Computed values

Calculations on HfRh3Ge2(10-10) surface [P63/mmc, hexagonal] (3.7 Å film) with r2SCAN yield a mean nearest-neighbour (NN) spacing of 2.490 Å, a film thickness (nucleus to nucleus) of 2.341 Å and a shortest interatomic distance of 2.400 Å.

Calculations on a (010) film of SiS2 (about 12 Å thick, with Se for the outermost S) with PBEsol yield a mean nearest-neighbour (NN) spacing of 2.117 Å, a thickness d from the bottommost to the topmost atom of 11.15 Å and a minimum distance d_min from a substitution site to any atom in the rest of the slab of 2.079 Å.

With r2SCAN, we obtain for IrCo4Ni2(11-20) surface [R3m, rhombohedral] (5.1 Å film) a mean nearest-neighbour (NN) spacing of 2.365 Å, a film thickness (nucleus to nucleus) of 3.941 Å and a shortest interatomic distance of 2.323 Å.

With PBEsol, we obtain for a (101) film of WGe2 (about 12 Å thick, with As for the outermost Ge) a mean nearest-neighbour (NN) spacing of 2.636 Å, a thickness d from the bottommost to the topmost atom of 11.31 Å and a minimum distance d_min from a substitution site to any atom in the rest of the slab of 2.604 Å.

With r2SCAN, we obtain for Sc7Rh2Se2(010) surface [Imm2, orthorhombic] (21.0 Å film) a mean nearest-neighbour (NN) spacing of 2.664 Å, a film thickness (nucleus to nucleus) of 19.50 Å and a shortest interatomic distance of 2.512 Å.

Calculations on a (010) film of Ta5Ru (about 14 Å thick ({110} on the underlying cubic axes), with Hf for the outermost Ta) with PBEsol yield a mean nearest-neighbour (NN) spacing of 2.764 Å, a thickness d from the bottommost to the topmost atom of 11.63 Å and a minimum distance d_min from a substitution site to any atom in the rest of the slab of 2.730 Å.

With r2SCAN, we obtain for PtAg3(010) surface [C2/m, monoclinic] (4.2 Å film) a mean nearest-neighbour (NN) spacing of 2.752 Å, a film thickness (nucleus to nucleus) of 2.818 Å and a shortest interatomic distance of 2.528 Å.

Calculations on the (110) surface of Ti2NbCo [P4/mmm] (4.2 Å film) with r2SCAN yield a mean nearest-neighbour (NN) spacing of 2.438 Å, a film thickness (nucleus to nucleus) of 2.249 Å and a shortest interatomic distance of 2.358 Å.

Calculations on the (110) surface of Y8FeGa2 [C2/m] (4.8 Å film) with r2SCAN yield a mean nearest-neighbour (NN) spacing of 2.744 Å, a film thickness (nucleus to nucleus) of 4.124 Å and a shortest interatomic distance of 2.531 Å.

Calculations on MgCuAs(11-20) surface [P3m1, trigonal] (6.2 Å film) with r2SCAN yield a mean nearest-neighbour (NN) spacing of 2.436 Å, a film thickness (nucleus to nucleus) of 4.736 Å and a shortest interatomic distance of 2.328 Å.

Calculations on Sr3AgIn(001) surface [Cmcm, orthorhombic] (5.6 Å film) with r2SCAN yield a mean nearest-neighbour (NN) spacing of 3.200 Å, a film thickness (nucleus to nucleus) of 3.125 Å and a shortest interatomic distance of 3.109 Å.

Calculations on the (11-20) surface of MgZrO3 [R-3] (5.3 Å film) with HSE06 yield a mean nearest-neighbour (NN) spacing of 1.969 Å, a film thickness (nucleus to nucleus) of 4.665 Å and a shortest interatomic distance of 1.912 Å.

With r2SCAN, we obtain for the (100) surface of Pt7SnSb2 [I4/mmm] (5.9 Å film) a mean nearest-neighbour (NN) spacing of 2.662 Å, a film thickness (nucleus to nucleus) of 5.607 Å and a shortest interatomic distance of 2.599 Å.

With HSE06, we obtain for Pb5S2SeTe2(010) surface [C2/m, monoclinic] (4.4 Å film) a mean nearest-neighbour (NN) spacing of 2.811 Å, a film thickness (nucleus to nucleus) of 2.587 Å and a shortest interatomic distance of 2.701 Å.

Calculations on Ga2S5 [I4/m, tetragonal] with HSE06 (remark: doubtful: two programs disagree under PBEsol) yield a mean nearest-neighbour (NN) spacing of 2.312 Å.

Calculations on a sheet of MnCr2O8 [P-3, trigonal] (1 layer) with r2SCAN+rVV10 yield a mean nearest-neighbour (NN) spacing of 1.649 Å, a thickness d from the bottommost to the topmost atom of 6.382 Å and a lattice parameter along the a axis of 4.941 Å.

With r2SCAN, we obtain for TaMn4Al3(110) surface [P4/mmm, tetragonal] (10.6 Å film) a mean nearest-neighbour (NN) spacing of 2.595 Å, a film thickness (nucleus to nucleus) of 9.212 Å and a shortest interatomic distance of 2.586 Å.

With PBEsol, we obtain for SnTe2(11-20) surface [P-3m1, trigonal] (10.7 Å film) a mean nearest-neighbour (NN) spacing of 2.951 Å, a film thickness (nucleus to nucleus) of 8.481 Å and a shortest interatomic distance of 2.913 Å.

With r2SCAN, we obtain for YScSb(100) surface [P4/nmm, tetragonal] (6.4 Å film) a mean nearest-neighbour (NN) spacing of 3.057 Å, a film thickness (nucleus to nucleus) of 4.532 Å and a shortest interatomic distance of 3.004 Å.

With r2SCAN, we obtain for the (10-10) surface of Hf3Zr3AuSb2 [P-62m] (13.3 Å film) a mean nearest-neighbour (NN) spacing of 2.856 Å, a film thickness (nucleus to nucleus) of 11.57 Å and a shortest interatomic distance of 2.679 Å.

Calculations on a (010) film of BaSr2FeO5 (about 12 Å thick (on the ordered crystal's own axes), with S for the outermost O) with PBEsol yield a mean nearest-neighbour (NN) spacing of 2.157 Å, a thickness d from the bottommost to the topmost atom of 12.85 Å and a minimum distance d_min from a substitution site to any atom in the rest of the slab of 2.470 Å.

With PBEsol, we obtain for a (10-10) film of Rb2AgRhCl6 (about 12 Å thick (on the ordered crystal's own axes), with Na for the outermost Rb) a mean nearest-neighbour (NN) spacing of 2.494 Å, a thickness d from the bottommost to the topmost atom of 9.595 Å and a minimum distance d_min from a substitution site to any atom in the rest of the slab of 2.750 Å.

With r2SCAN, we obtain for the (101) surface of TaV4Mo5 [P4/mmm] (9.0 Å film) a mean nearest-neighbour (NN) spacing of 2.553 Å, a film thickness (nucleus to nucleus) of 8.125 Å and a shortest interatomic distance of 2.433 Å.

With r2SCAN, we obtain for the (100) surface of SrZn2Ge2 [P4/nmm] (4.3 Å film) a mean nearest-neighbour (NN) spacing of 2.658 Å, a film thickness (nucleus to nucleus) of 2.700 Å and a shortest interatomic distance of 2.507 Å.

With PBEsol, we obtain for Ti2Ni2AlBi(110) surface [I-42d, tetragonal] (6.2 Å film) a mean nearest-neighbour (NN) spacing of 2.422 Å, a film thickness (nucleus to nucleus) of 4.752 Å and a shortest interatomic distance of 2.340 Å.

Calculations on the (110) surface of Hf3RuPd2 [P4/mmm] (6.8 Å film) with r2SCAN yield a mean nearest-neighbour (NN) spacing of 2.729 Å, a film thickness (nucleus to nucleus) of 4.692 Å and a shortest interatomic distance of 2.650 Å.

Calculations on Rb2PdSe2(100) surface [Immm, orthorhombic] (5.7 Å film) with r2SCAN yield a mean nearest-neighbour (NN) spacing of 2.818 Å, a film thickness (nucleus to nucleus) of 4.337 Å and a shortest interatomic distance of 2.424 Å.

Calculations on a (110) film of CeC2 (about 10 Å thick, with La for the outermost Ce) with PBEsol yield a mean nearest-neighbour (NN) spacing of 1.693 Å, a thickness d from the bottommost to the topmost atom of 8.210 Å and a minimum distance d_min from a substitution site to any atom in the rest of the slab of 2.496 Å.

With PBEsol, we obtain for a (11-20) film of ScInS2 (about 7 Å thick (on the ordered crystal's own axes), with Se for the outermost S) a mean nearest-neighbour (NN) spacing of 2.589 Å, a thickness d from the bottommost to the topmost atom of 6.056 Å and a minimum distance d_min from a substitution site to any atom in the rest of the slab of 2.577 Å.

Calculations on In3Al2AsSb4(100) surface [C2, monoclinic] (9.9 Å film) with HSE06 yield a mean nearest-neighbour (NN) spacing of 2.672 Å, a film thickness (nucleus to nucleus) of 8.646 Å and a shortest interatomic distance of 2.479 Å.

Calculations on the (110) surface of Ti2ZnAl [P4/mmm] (5.9 Å film) with r2SCAN yield a mean nearest-neighbour (NN) spacing of 2.747 Å, a film thickness (nucleus to nucleus) of 4.041 Å and a shortest interatomic distance of 2.689 Å.

With r2SCAN, we obtain for Nb2MnPd(110) surface [P4/mmm, tetragonal] (8.1 Å film) a mean nearest-neighbour (NN) spacing of 2.570 Å, a film thickness (nucleus to nucleus) of 6.157 Å and a shortest interatomic distance of 2.482 Å.